compound; space group; case; theory; result
MnP-type PdSi; Pnma, orthorhombic; titanium substituting for palladium (Ti_{Pd}), sublattice concentration 1/16; r2SCAN meta-GGA; density of states within about 0.4 eV of the Fermi level 0.320 states/eV per atom
OV; P4/nmm, tetragonal; -; vdW-DF2; density of states within about 0.4 eV of the Fermi level 0.929 states/eV per atom
epsilon-Al8Fe5; -; hafnium substituting for aluminum (Hf_{Al}) (12-fold site), sublattice concentration 1/16; DFT-LDA; "density of states within about 0.4 eV of the Fermi level 0.692 states/eV per atom; spin polarisation near the Fermi level -49.01 %; net spin moment of the cell 13.92 μB; largest spin moment on one atom 1.668 μB"
CrPdPt2; P4/mmm, tetragonal; neutral chromium vacancy defect (Vac_{Cr}), calculated in a cell of 32 atoms; AM05; "density of states within about 0.4 eV of the Fermi level 1.210 states/eV per atom; spin polarisation near the Fermi level 47.64 %; net spin moment of the cell 16.68 μB; largest spin moment on one atom 2.638 μB"